First-principles data

compound; symmetry; method; B_0 [GPa]
Li₃PS₂Se₂; P2₁, monoclinic; PBE; 24